Compound	Symmetry	Functional	V/N [Å3/atom]
Zn5SeS4	I-4m2	r2SCAN	20.2